- amorphous-phase InGaZnO₄, O atom (neighbours Ga at 1.85 Å (which has 4 O), Zn at 1.97 Å (4 O), Ga at 2.09 Å (5 O), Zn at 2.11 Å (6 O); 2.4 Å from the defect) at interstitial H (charge 0; as H on metal; nearest metals Zn at 1.7 Å, Ga at 2.2 Å, Zn at 2.8 Å, Ga at 2.8 Å and Ga at 3.0 Å): r2SCAN (remark: a learned potential made the glass; this form is never the stable one in HSE06) ¹⁷O isotropic hyperfine coupling constant -26.3 MHz, principal ¹⁷O hyperfine coupling constant of smallest magnitude -15.3 MHz, intermediate-magnitude principal value of the ¹⁷O hyperfine tensor -15.5 MHz, largest-magnitude principal value of the ¹⁷O hyperfine tensor -48.2 MHz